Q: What does r²SCAN+rVV10 give for tetrakis(dimethylamido)hafnium adsorbed on a full inhibitor layer of butanethiol (bound by BuSH → C4H9S* + ½ H2; 7.0 per nm²) on Rh (111), bare (lateral cell area: 0.99 nm²) (remark: r2SCAN+rVV10's magnetism here may be an artefact)?
A: The shortest distance from the molecule's H to an inhibitor's H is 2.22 Å, the height of the precursor's Hf above the undisturbed layer's top heavy atom is 4.3 Å and the net Bader charge of the adsorbed molecule is 0.01 e.